At the r2SCAN+rVV10 level, Li2PdS2 (Immm) shows a magnetic moment of 0.00 μB/atom.
At the r2SCAN meta-GGA level, Ruddlesden-Popper Ba2S4Zr shows a magnetic moment of 0.00 μB/atom.
At the r2SCAN meta-GGA level, BIrSr (P-6m2) shows a magnetic moment of 0.00 μB/atom.
At the r2SCAN meta-GGA level, CdSnTeO6 (P312) shows a magnetic moment of 0.00 μB/atom.
At the r2SCAN+rVV10 level, KPS4Zn (I-4) shows a magnetic moment of 0.00 μB/atom.
At the rev-vdW-DF2 level, CsICl2 (R-3m) shows a magnetic moment of 0.00 μB/atom.
At the DFT (PBEsol) level, Na2NbVO6 (R3) shows a magnetic moment of 0.00 μB/atom.
According to r2SCAN meta-GGA, As2LaNiRh (P4/nmm) has a magnetic moment of 0.00 μB/atom.
According to rev-vdW-DF2, F2I2Ir (Cmmm) has a magnetic moment of 0.00 μB/atom.
According to DFT (PBE), SrCuBiTe (P4/nmm) has a magnetic moment of 0.00 μB/atom.
According to r2SCAN+rVV10, Cl3HNa6 (P4mm) has a magnetic moment of 0.00 μB/atom.
According to r2SCAN meta-GGA, SrMgIn8 (P4/m) has a magnetic moment of 0.00 μB/atom.
At the r2SCAN meta-GGA level, NiS4Ti2 (Fd-3m) shows a magnetic moment of 0.00 μB/atom.
According to r2SCAN meta-GGA, Ca2Cd2N (R-3m) has a magnetic moment of 0.00 μB/atom.
At the DFT (PBEsol) level, GaSi2N2 (P-3m1) shows a magnetic moment of 0.00 μB/atom.
According to r2SCAN meta-GGA, λ-tantalum pentoxide (Pbam) has a magnetic moment of 0.00 μB/atom.
According to r2SCAN meta-GGA, niobium oxyphosphate (NbO(PO4)) (Cc) has a magnetic moment of 0.00 μB/atom.
According to r2SCAN meta-GGA, LiTiIr2 (P4/mmm) has a magnetic moment of 0.00 μB/atom.
At the r2SCAN+rVV10 level, AuS2Sb (P21) shows a magnetic moment of 0.00 μB/atom.
According to r2SCAN+rVV10, BrCl4Y (P21) has a magnetic moment of 0.00 μB/atom.
According to HSE06 hybrid DFT, Ga2O6SnSr (C2/m) has a magnetic moment of 0.00 μB/atom.
According to DFT (PBEsol), AcIn2La5 (P4/mmm) has a magnetic moment of 0.00 μB/atom.
At the r2SCAN meta-GGA level, praseodymium trihydride (PrH3) (I4/mmm) (remark: 4f moments left out) shows a magnetic moment of 0.00 μB/atom.
At the rev-vdW-DF2 level, NaZn2As2 (I4/mmm) shows a magnetic moment of 0.00 μB/atom.
At the r2SCAN+rVV10 level, BrGe2HO (Cm) shows a magnetic moment of 0.00 μB/atom.
According to DFT-LDA, lithium boron nitride (Li3BN2) (C2/m) has a magnetic moment of 0.00 μB/atom.
According to r2SCAN+rVV10, Na2Sb2Sn (I-42d) has a magnetic moment of 0.00 μB/atom.
At the r2SCAN meta-GGA level, PtRhSn (Pnma) shows a magnetic moment of 0.00 μB/atom.
According to r2SCAN meta-GGA, FHfLuO3 (P21) has a magnetic moment of 0.00 μB/atom.
According to HSE06 hybrid DFT, Mg2TiSiO6 (R-3) has a magnetic moment of 0.00 μB/atom.
According to r2SCAN meta-GGA, S4SbTi2Tl (R-3m) has a magnetic moment of 0.00 μB/atom.
According to r2SCAN+rVV10, BMg (P63/mmc) has a magnetic moment of 0.00 μB/atom.